r2SCAN gives the Ag-P pair (Ag_Cd–P_Te) in CdTe (q = +2) a Bader charge of Te (mean over 2 atoms 3.3 Å from the defect's centre) of -0.32 e, a Bader charge of Te (one atom 4.1 Å from the defect's centre) of -0.50 e, a Bader charge of Cd (one atom 4.2 Å from the defect's centre) of 0.59 e, a Bader charge of Cd (mean over 2 atoms 4.4 Å from the defect's centre) of 0.57 e, a Bader charge of Cd (one atom 4.6 Å from the defect's centre) of 0.61 e and a Bader charge of Cd (mean over 2 atoms 4.9 Å from the defect's centre) of 0.59 e.